Simulation summary

1. Mn₂CoAl (space group F4̄3m, No. 216), In_Al defect, 1 out of 8: r²SCAN+rVV10 total magnetization of the cell 64 μ_B, largest local spin magnetic moment μ_spin 3.655 μ_B
2. double perovskite cesium sodium iron chloride (space group Fm3̄m, No. 225), neutral V_Cl defect, calculated in a cell of 30 atoms: r²SCAN total magnetization of the cell 14 μ_B, largest local spin magnetic moment μ_spin 4.017 μ_B
3. Al₃P₂As (space group P3m1, No. 156), Si_As defect, 1 out of 4: r²SCAN (remark: doubtful: the moment doesn't fit the electron count, so bands are partly filled on this k-mesh) total magnetization of the cell 0.557 μ_B, largest local spin magnetic moment μ_spin 0.098 μ_B
4. Li2ZnGeO4 (space group Pmn21), neutral Ge vacancy, 32-atom cell: r²SCAN+D3(BJ) total magnetization of the cell 4 μ_B, largest local spin magnetic moment μ_spin 0.792 μ_B
5. CsRbLa₂O₄ (space group P6̄m2, No. 187), Ba_La defect, 1 out of 8: r²SCAN total magnetization of the cell 1 μ_B, largest local spin magnetic moment μ_spin 0.159 μ_B
6. Ag₃AsO₄ (silver(I) arsenate) (space group P1̄, No. 2), N_O defect (2-fold site), 1 out of 16: HSE (remark: doubtful) total magnetization of the cell 1 μ_B
7. Ba₂HgS₃ (space group Pnma, No. 62), P_S defect (site 3 of 3), P doping level: 8.33%: LDA total magnetization of the cell 0.999 μ_B, largest local spin magnetic moment μ_spin 0.597 μ_B
8. Ag₆SiSO₈ (space group I4₁/amd, No. 141), Hf_Ag defect (4-fold site), 1 out of 12: GGA-PBEsol (remark: doubtful) total magnetization of the cell 0.452 μ_B, largest local spin magnetic moment μ_spin 0.026 μ_B
9. Ca₂AgZn₂P₃ (space group P6₃/mmc, No. 194), neutral P_Zn defect, calculated in a cell of 48 atoms: r²SCAN+rVV10 (remark: doubtful) total magnetization of the cell 0.389 μ_B, largest local spin magnetic moment μ_spin 0.104 μ_B
10. 3R-gallium selenide, Hf_Ga defect (site 2 of 2), 1 out of 14: PBEsol+SOC total magnetization of the cell 0.980 μ_B, largest local spin magnetic moment μ_spin 0.386 μ_B, largest magnitude of the atomic orbital moment μ_L 0.118 μ_B
11. Sc₂PbZrO₆ (space group R3, No. 146), Mg_Sc defect (site 2 of 2), 1 out of 8: r²SCAN (remark: doubtful: the moment doesn't fit the electron count, so bands are partly filled on this k-mesh) total magnetization of the cell 0.520 μ_B, largest local spin magnetic moment μ_spin 0.037 μ_B
12. Ga₆P₃AsSb₂ (space group P3m1, No. 156), neutral V_Ga defect (site 4 of 6), calculated in a cell of 36 atoms: GGA-PBEsol (remark: doubtful) total magnetization of the cell 0.998 μ_B
13. huntite-type LaFe₃B₄O₁₂, neutral V_Fe defect, calculated in a cell of 40 atoms: GGA-PBEsol (remark: not the ground state) total magnetization of the cell 21.94 μ_B, largest local spin magnetic moment μ_spin 3.791 μ_B
14. Ba2Nb5O9 (space group P4/mmm), Fe substituting for Nb (4-fold site), 1 in 10: HSE total magnetization of the cell 1.67 μ_B, largest local spin magnetic moment μ_spin 3.207 μ_B
15. α-UO3 (space group P-3m1), neutral H interstitial, 36-atom cell: PBEsol+U total magnetization of the cell 1 μ_B, largest local spin magnetic moment μ_spin 0.632 μ_B
16. NaSr₂LaS₄ (space group P2/m, No. 10), neutral V_Sr defect (site 2 of 2), calculated in a cell of 32 atoms: r²SCAN+D4 total magnetization of the cell 2 μ_B, largest local spin magnetic moment μ_spin 0.386 μ_B
17. NiGa2O4 (space group Imma), P substituting for O (next to 3 Ga and 1 Ni), 1 in 16: N12 (remark: not the ground state) total magnetization of the cell 7 μ_B, largest local spin magnetic moment μ_spin 1.511 μ_B
18. open-framework silicon (Si24) (space group Cmcm, No. 63), Se_Si defect (site 1 of 3), 1 out of 36: r²SCAN (remark: doubtful) total magnetization of the cell 0.223 μ_B, largest local spin magnetic moment μ_spin 0.025 μ_B
19. RbPt2S3 (space group R-3m), Co substituting for Pt (6-fold site), 1 in 8: HSE (remark: doubtful) total magnetization of the cell 0.500 μ_B, largest local spin magnetic moment μ_spin 0.129 μ_B
20. In5P2As3 (space group Cm), neutral In vacancy (site 5 of 5), 30-atom cell: revTPSS (remark: doubtful: the moment doesn't fit the electron count, so bands are partly filled on this k-mesh) total magnetization of the cell 0.767 μ_B, largest local spin magnetic moment μ_spin 0.251 μ_B
21. BaCu₂O₂ (space group I4₁/amd, No. 141), Zn_Cu defect, 1 out of 12: r²SCAN+D4 (remark: doubtful: the moment doesn't fit the electron count, so bands are partly filled on this k-mesh) total magnetization of the cell 0.779 μ_B, largest local spin magnetic moment μ_spin 0.087 μ_B
22. wurtzite InN (space group P63mc), Re substituting for In, 1 in 24: r²SCAN+rVV10 (remark: doubtful: the moment doesn't fit the electron count, so bands are partly filled on this k-mesh) total magnetization of the cell 2.25 μ_B, largest local spin magnetic moment μ_spin 0.900 μ_B
23. ZnCrAlS₄ (space group Imma, No. 74), Si_Al defect, 1 out of 4: GGA-PBEsol total magnetization of the cell 11 μ_B, largest local spin magnetic moment μ_spin 2.555 μ_B
24. In₂AsSb (space group Pmc2₁, No. 26), neutral V_Sb defect, calculated in a cell of 32 atoms: r²SCAN (remark: doubtful: the moment doesn't fit the electron count, so bands are partly filled on this k-mesh) total magnetization of the cell 0.750 μ_B, largest local spin magnetic moment μ_spin 0.133 μ_B
25. ZnAl₂SnN₄ (space group Pm, No. 6), Bi_Sn defect, 1 out of 4: TASK total magnetization of the cell 0.995 μ_B, largest local spin magnetic moment μ_spin 0.286 μ_B
26. SiN₂ (space group Pa3̄, No. 205), Cl_Si defect, 1 out of 16: HLE17 total magnetization of the cell 0.994 μ_B, largest local spin magnetic moment μ_spin 0.247 μ_B
27. rock-salt chromium nitride (space group Fm3̄m, No. 225), Pd_Cr defect, 1 out of 16: GGA-PBEsol (remark: not the ground state; doubtful) total magnetization of the cell 29.78 μ_B
28. ilmenite-type calcium stannate, Cd_Sn defect, 1 out of 6: PBEsol+U total magnetization of the cell 2 μ_B, largest local spin magnetic moment μ_spin 0.301 μ_B
29. ε-indium monoselenide, Rh_In defect (site 2 of 2), 1 out of 16: r²SCAN (remark: doubtful) total magnetization of the cell 0.222 μ_B, largest local spin magnetic moment μ_spin 0.142 μ_B
30. monoclinic zinc tungstate, Re_W defect, 1 out of 4: optB86b-vdW total magnetization of the cell 0.999 μ_B, largest local spin magnetic moment μ_spin 0.628 μ_B
31. ScIn4N5 (space group Cm), neutral N vacancy (site 2 of 5), 30-atom cell: r²SCAN+rVV10 total magnetization of the cell 0.954 μ_B, largest local spin magnetic moment μ_spin 0.076 μ_B
32. V3GaO8 (space group P1), P substituting for O (site 6 of 8), 1 in 24: r²SCAN total magnetization of the cell 5 μ_B